formula  case  functional  remark  net Bader charge of the oxygen atom in the ground state [e]  atoms-in-molecules (AIM) charge on O with the core vacancy present and its charge counted [e]
bare monoclinic HfO2(001)  surface O atom (bonded to 2 Hf, and to B of the adsorbate; 0.2 Å above the adsorbate-free surface's top heavy atom) beside reacted B2H6 (split into BH2 (on Hf and O) and BH4 (on Hf)), coverage 0.95 per nm²  r²SCAN on r²SCAN+rVV10 geometries  the surface is metastable, as it has a lower form; other products may be lower  -1.48  -0.87